{"formula": "Si2N2O", "sg": "Cmc21", "case": "Cr on Si's site, charge -2, spin 2, about C1 symmetry", "xc": "HSE06", "net unpaired spin on all chromium atoms combined [electrons]": 3.62, "net unpaired spin on all nitrogen atoms combined [electrons]": 0.18, "net unpaired spin on all oxygen atoms combined [electrons]": 0.10, "net unpaired spin on all silicon atoms combined [electrons]": 0.10}